Calculations on AuSi in Immm with HSEsol yield an average volume per atom of 17.5 Å3/atom.
With PBEsol, we obtain for NbCs2F4 in I4/mmm an average volume per atom of 19.4 Å3/atom.
Calculations on Ir2CaO6 in P-31m with MACE-MPA-0 (machine-learned potential) yield an average volume per atom of 13.6 Å3/atom.
With PBEsol, we obtain for AlAu2Sr in R-3m an average volume per atom of 23.2 Å3/atom.